{"compound": "GaIn3P2Sb2", "space_group": "Fmm2, no. 42", "method": "PBEsol", "highest phonon frequency at q = 0 for the cell used in the calculation [cm^-1]": 302.1, "enthalpy of mixing ΔH_mix from the P-4m2 end members In2PSb and Ga2PSb [meV atom⁻¹]": 5.81}
{"compound": "Ga2InScO6", "space_group": "R3, no. 146", "method": "PBEsol", "polycrystalline transverse sound velocity [km/s]": 3.532, "Debye temperature derived from elastic moduli [K]": 532.4}
{"compound": "Ca2SnGe2", "space_group": "P4/mbm", "system": "Sb substituting for Ge, 12.5% Sb", "method": "r2SCAN", "near-Fermi-level density of states (DOS, window half-width ≈ 0.4 eV) [states/eV per atom]": 0.325}
{"compound": "2H-silver cobalt oxide", "space_group": "P63/mmc, no. 194", "system": "(11-20) facet, 7.2 Å film", "method": "r2SCAN", "calculated direct band gap [eV]": 0.169}
{"compound": "MoNb", "space_group": "Cmmm, no. 65", "system": "neutral Va_Nb defect, 32-atom cell, Mo-rich", "method": "MACE-MPA-0 (machine-learned potential)", "formation enthalpy [eV]": 3.1}
{"compound": "ScYCl2", "space_group": "P2/m, no. 10", "system": "sheet, 2 layers", "method": "LDA", "workfunction [eV]": 4.8}
{"compound": "HfB2 (hafnium diboride)", "space_group": "P-3m1, no. 164", "system": "La_Hf defect, 1 in 18", "method": "PBE", "substitution energy E_sub [eV]": 4.3}
{"compound": "MoWS3Te", "space_group": "P3m1, no. 156", "system": "I_Te defect, 1 in 4", "method": "PBE+D3(BJ)", "substitution energy E_sub [eV]": 0.8}
{"compound": "Nb2TaC3", "space_group": "Immm, no. 71", "system": "(010) facet, 8.9 Å film", "method": "PBEsol", "average distance from each atom to its closest neighbor [Å]": 2.125, "film thickness measured between the outermost atomic centers [Å]": 6.750, "separation of the closest pair of atoms [Å]": 2.039}
{"compound": "Ni2Fe", "space_group": "P2/m, no. 10", "method": "PET-OMat-S (machine-learned potential)", "remark": "without LO-TO splitting", "highest optical phonon frequency at Γ [cm^-1]": 283}
{"compound": "InCuGeSe4", "space_group": "I-4, no. 82", "system": "neutral Va_In defect, 35-atom cell", "method": "PBE", "remark": "doubtful: the moment doesn't fit the electron count, so bands are partly filled on this k-mesh", "total magnetic moment per cell [Bohr magnetons]": 2.446, "largest on-site spin moment [Bohr magnetons]": 0.187}
{"compound": "NbReS4", "system": "sheet", "method": "PBE", "ionisation energy [eV]": 5.8}